Simulation summary

interstitial O near the interface of SiO2 on Si(001) (model 2), 8.2 Å into the Si from interface 2, bonded to 2 Si at charge 0
functional: TASK
remark: one site in one model; shallow levels aren't counted
stable charge state throughout the Si band gap: 0.00 e